Computed values

double perovskite NaMgLaTeO6, vanadium substitutional on Te, 1 in 4 by PBEsol -> reflectance at 589 nm 12.74 %, refractive index at 589 nm 2.110, extinction coefficient at 589 nm 0.036, refractive index at 193 nm 2.234, extinction coefficient at 193 nm 0.549